Computed values

At the PBEsol level, neutral V_Sb in AsBa₃Na₃Sb₂ (space group #189) (27-atom cell, chemical potentials of the pure elements) shows a formation energy of 3.50 eV.
At the HSE06 level, neutral V_Ag (next to 8 Ag, 3 Mg and 1 Y) in Ag₆MgY (space group #12) (32-atom cell, chemical potentials of the pure elements) (remark: doubtful: it includes the strain energy of another functional's geometry) shows a formation energy of 0.81 eV.
At the PBEsol level, neutral Liᵢ in Cr₂O₈RbSc (space group #12) (36-atom cell, chemical potentials of the pure elements) shows a formation energy of -1.82 eV.
At the r2SCAN+SOC level, a neutral Te-on-Sc antisite (next to 6 Sb) in Sc3Sb2Te (space group P63/mmc) (48-atom cell, from the pure elements) (remark: doubtful: it includes the strain energy of another functional's geometry) shows a formation energy of 5.16 eV.
At the MACE-MPA-0 (machine-learned potential) level, neutral V_Hf in HfMg₃Pd₄ (space group #139) (32-atom cell, chemical potentials of the pure elements) shows a formation energy of 2.16 eV.
According to r²SCAN, neutral V_Ge (site 2 of 5) in Ge₅Si₈Sn₃ (space group #1) (32-atom cell, chemical potentials of the pure elements) has a formation energy of 2.87 eV.
According to PBEsol, neutral V_K in K₂LaO₆Ru (space group #225) (30-atom cell, chemical potentials of the pure elements) has a formation energy of 3.74 eV.
According to PBEsol, neutral Cr_Al in Al₄Cr₂Zr (space group #139) (28-atom cell, chemical potentials of the pure elements) has a formation energy of 0.73 eV.
At the OFR2 level, neutral V_Pt in Pt₂Se₁₀Ta₂Zr (space group #164) (45-atom cell, chemical potentials of the pure elements) (remark: doubtful: it includes the strain energy of another functional's geometry) shows a formation energy of 3.30 eV.
At the PBEsol level, neutral As_Al (site 2 of 2) in Al₂As₄BGa (space group #160) (32-atom cell, chemical potentials of the pure elements) (remark: doubtful) shows a formation energy of 2.11 eV.
At the PBEsol level, neutral Al_As (site 2 of 2) in Al₂AsGaN₂ (space group #1) (24-atom cell, chemical potentials of the pure elements) shows a formation energy of 2.50 eV.
At the PET-MAD-S 1.6 (machine-learned potential) level, neutral V_Sr in Mg₆Sr₂Zn₃ (space group #157) (33-atom cell, chemical potentials of the pure elements) shows a formation energy of 2.67 eV.
At the PBEsol level, a neutral Na vacancy in NaIn2GaI4 (space group P2/m) (32-atom cell, from the pure elements) shows a formation energy of 2.24 eV.
According to rev-vdW-DF2, a neutral Mo vacancy in W3Mo3Al2 (space group R32) (32-atom cell, from the pure elements) (remark: doubtful: it includes the strain energy of another functional's geometry) has a formation energy of 3.54 eV.
At the BLYP level, neutral Nᵢ in Ge₅La₈Rh (space group #82) (28-atom cell, chemical potentials of the pure elements) (remark: doubtful: it includes the strain energy of another functional's geometry) shows a formation energy of -1.75 eV.
According to PET-MAD-S 1.6 (machine-learned potential), a neutral Sc vacancy (site 1 of 2) in Sc4InBiN2 (space group P-6m2) (32-atom cell, from the pure elements) has a formation energy of 2.38 eV.
At the OFR2 level, neutral Zn_Te (site 4 of 5) in Cd₂Te₅Zn₃ (space group #160) (40-atom cell, chemical potentials of the pure elements) (remark: doubtful: it includes the strain energy of another functional's geometry) shows a formation energy of 3.33 eV.
At the vdW-DF3-opt1 level, neutral Cu_Ga in CuGaSe₄Sn (space group #82) (35-atom cell, chemical potentials of the pure elements) (remark: doubtful: it includes the strain energy of another functional's geometry) shows a formation energy of 1.60 eV.
At the SCAN+rVV10 level, a neutral Mg vacancy (site 1 of 2) in Mg4Ta3TiN8 (space group R-3m) (32-atom cell, from the pure elements) (remark: doubtful: it includes the strain energy of another functional's geometry) shows a formation energy of 2.03 eV.
At the r²SCAN level, neutral V_Mg in InMgSc₂ (space group #63) (32-atom cell, chemical potentials of the pure elements) shows a formation energy of 1.43 eV.
At the HSE06 level, neutral Pt_Ni in Co₂Fe₂NiPt (space group #156) (36-atom cell, chemical potentials of the pure elements) (remark: doubtful: it includes the strain energy of another functional's geometry) shows a formation energy of -0.20 eV.
According to mBEEF, neutral Se_S (site 4 of 6) in S₆Se₄Sn₃Ti₂ (space group #156) (45-atom cell, chemical potentials of the pure elements) (remark: doubtful: it includes the strain energy of another functional's geometry) has a formation energy of 0.29 eV.
According to MACE-MPA-0 (machine-learned potential), neutral V_O (site 3 of 3) in Ba₃O₇Sc₂ (space group #139) (24-atom cell, chemical potentials of the pure elements) has a formation energy of -0.21 eV.
According to HSE06, neutral V_Ge (site 2 of 3) in GeSe₂Sn (space group #156) (36-atom cell, chemical potentials of the pure elements) (remark: doubtful: it includes the strain energy of another functional's geometry) has a formation energy of 0.37 eV.